We ran RPBE//rev-vdW-DF2 on the formation of cyclo[CH2CH2CHCHCH]* and H* from cyclo[CH2CH2CH2CHCH]* on the Si termination of IrSi(011) (lattice constants b < a < c) and found that its activation barrier from the adsorbed reactant is 0.81 eV and its energy of the transition state relative to the gas-phase reactant is 0.55 eV. When cleavage of fluorine from surface-bound SiH2F, with SiH2 and F both staying adsorbed, on C54-TiSi2(111) terminated by silicon is calculated with optB88-vdW//rev-vdW-DF2 (remark: the same calculation in rev-vdW-DF2 missed its lab check), the activation barrier from the adsorbed reactant is 0.31 eV. When the reaction CNH2* → NH2* + C* on Ni/Si-terminated NiSi(010) (axes b < a < c) is calculated with r2SCAN+rVV10//rev-vdW-DF2 (remark: the same calculation in rev-vdW-DF2 missed its lab check), the activation barrier from the adsorbed reactant is 0.92 eV. When the reaction Ir(MeCp)(cod)* → Ir(cyclo[C(CH2)CHCHCHCH])(cod)* + H* on Ir(111) precovered with 1.2 (MeCp) per nm² (1.61 nm² cell, cod: 1,5-cyclooctadiene) is calculated with r2SCAN+rVV10//rev-vdW-DF2 (remark: the same calculation in rev-vdW-DF2 missed its lab check on clean surfaces' barriers), the activation barrier from the adsorbed reactant is 0.79 eV. We ran r2SCAN+rVV10//rev-vdW-DF2 on the reaction Ru(C2H5)Cp(CO)2* → Ru(C2H5)Cp(CO)* + CO* on Ru(0001) precovered with 3.8 NH per nm² (1.59 nm² cell) (remark: the same calculation in rev-vdW-DF2 missed its lab check on clean surfaces' barriers) and found that its activation barrier from the adsorbed reactant is 0.35 eV, its energy of the transition state relative to the gas-phase reactant is -2.40 eV and its energy of the transition state less that on the clean surface, both relative to the gas is 0.77 eV. When the splitting of surface-bound SiBr into adsorbed bromine and silicon atoms on Si-terminated tetragonal WSi2(112) is calculated with optB88-vdW//rev-vdW-DF2 (remark: the same calculation in rev-vdW-DF2 missed its lab check), the activation barrier from the adsorbed reactant is 0.20 eV. We ran rev-vdW-DF2 on the reaction Al(CH3)3* → Al(CH3)2* + CH3* on Al/Ni-terminated NiAl(110) precovered with 1.2 iPr-amd per nm² (1.64 nm² cell, iPr-amd: N,N'-diisopropylacetamidinate) (remark: this method missed its lab check on clean surfaces' barriers; the saddle has no imaginary mode on a rigid slab) and found that its activation barrier from the adsorbed reactant is 0.14 eV and its energy of the transition state relative to the gas-phase reactant is -0.38 eV. When the reaction Ta((CH3)3CN)(N(CH3)2)3* → Ta((CH3)3CN)(N(CH3)2)2* + N(CH3)2* on N-terminated ε-TaN(10-11) is calculated with rev-vdW-DF2 (remark: this method missed its lab check), the activation barrier from the adsorbed reactant is 0.05 eV and the energy of the transition state relative to the gas-phase reactant is -3.98 eV. When the reaction CO* → C* + O* on Rh(111) precovered with 6.0 CO per nm² (1.01 nm² cell) is calculated with RPBE//rev-vdW-DF2, the activation barrier from the adsorbed reactant is 3.23 eV, the reverse activation barrier from the separately adsorbed products is 1.57 eV, the energy of the transition state relative to the gas-phase reactant is 1.86 eV and the energy of the transition state less that on the clean surface, both relative to the gas is 0.40 eV. We ran RPBE//rev-vdW-DF2 on the reaction SiF2* → SiF* + F* on Mo(110) precovered with 14.3 Si per nm² (1.12 nm² cell) (remark: the saddle has no imaginary mode on a rigid slab) and found that its activation barrier from the adsorbed reactant is 0.87 eV, its reverse activation barrier from the separately adsorbed products is 0.76 eV, its energy of the transition state relative to the gas-phase reactant is -0.34 eV and its energy of the transition state less that on the clean surface, both relative to the gas is 1.28 eV. We ran RPBE//rev-vdW-DF2 on Br atom transfer from adsorbed SiBr2N(CH3)2 to the Si-terminated NbSi2(10-12) surface, leaving SiBrN(CH3)2* and found that its activation barrier from the adsorbed reactant is 0.43 eV. We ran r2SCAN+rVV10//rev-vdW-DF2 on the conversion of adsorbed Mo(NH2)Br to adsorbed Mo(HBr)(NH) on Mo/N-terminated β-Mo2N(001) (remark: the same calculation in rev-vdW-DF2 missed its lab check; the program warned about an electronic state; only an estimate, as no saddle converged) and found that its activation barrier from the adsorbed reactant is 2.95 eV. We ran rev-vdW-DF2 on Ni adatom formation via Ni(CH3N(CH3)CHCH(CH3)O)* → Ni* + CH3N(CH3)CHCH(CH3)O* on the Si-terminated (111) face of NiSi2 (remark: this method missed its lab check) and found that its activation barrier from the adsorbed reactant is 0.65 eV. When the reaction Cu(cod)* → Cu(cyclo[CCH2CH2CHCHCH2CH2CH])* + H* on Al-terminated θ-CuAl2(001) (cod: 1,5-cyclooctadiene) is calculated with r2SCAN+rVV10//rev-vdW-DF2 (remark: the same calculation in rev-vdW-DF2 missed its lab check), the activation barrier from the adsorbed reactant is 1.20 eV. When Si3H8* dissociation to SiH3SiHSiH3* + H* on Si-terminated PtSi(011) (cell axes ordered b < a < c) is calculated with rev-vdW-DF2 (remark: this method missed its lab check), the activation barrier from the adsorbed reactant is 0.15 eV and the energy of the transition state relative to the gas-phase reactant is -0.33 eV. We ran r2SCAN+rVV10//rev-vdW-DF2 on the reaction (Cp)* → cyclo[CCHCHCHCH]* + H* on Al-terminated γ-TiAl(110) (remark: the same calculation in rev-vdW-DF2 missed its lab check; the slab's lower magnetic state isn't used) and found that its activation barrier from the adsorbed reactant is 1.05 eV. When the reaction BHCl* → BH* + Cl* on Ni(111) is calculated with optB88-vdW//rev-vdW-DF2 (remark: the same calculation in rev-vdW-DF2 missed its lab check; the saddle has no imaginary mode on a rigid slab), the activation barrier from the adsorbed reactant is 0.44 eV. When breakdown of CCCHCC already adsorbed on Al/Rh-terminated RhAl(110) into CHCC* and C2* is calculated with RPBE//rev-vdW-DF2, the activation barrier from the adsorbed reactant is 2.01 eV. We ran r2SCAN+rVV10//rev-vdW-DF2 on Cl atom transfer from adsorbed AlCl3F to the Al-terminated Al3Ta(110) surface, leaving AlCl2F* (remark: the same calculation in rev-vdW-DF2 missed its lab check) and found that its activation barrier from the adsorbed reactant is 0.03 eV. We ran r2SCAN+rVV10//rev-vdW-DF2 on the reaction CH3N(CH)CH3* → CH3N(C)CH3* + H* on Co(0001) (remark: the same calculation in rev-vdW-DF2 missed its lab check) and found that its activation barrier from the adsorbed reactant is 0.19 eV. When the reaction RhCl* → Rh* + Cl* on Si-terminated MnP-type RhSi(011) (axes b < a < c) is calculated with rev-vdW-DF2 (remark: this method missed its lab check), the activation barrier from the adsorbed reactant is 0.26 eV. We ran rev-vdW-DF2 on AlF2I* → AlF2* + I* on Al/Ir-terminated IrAl(110) (remark: this method missed its lab check; a pose with a barely broken bond is lower; DFT didn't follow the whole path) and found that its activation barrier from the adsorbed reactant is 0.03 eV. When the reaction Ti(CH3CH(CH3)O)4(NH)* → Ti(CH3CH(CH3)O)4* + NH* on N/Ti-terminated TiN(100) is calculated with optB88-vdW//rev-vdW-DF2 (remark: the same calculation in rev-vdW-DF2 missed its lab check; the barrier may be too low, as DFT didn't follow the whole path), the activation barrier from the adsorbed reactant is 1.67 eV. We ran optB88-vdW//rev-vdW-DF2 on decomposition of adsorbed (CH3)2NNH2 to adsorbed N(CH3)2 and adsorbed NH2 on the W(110) surface (remark: the same calculation in rev-vdW-DF2 missed its lab check) and found that its activation barrier from the adsorbed reactant is 0.25 eV and its energy of the transition state relative to the gas-phase reactant is -1.63 eV.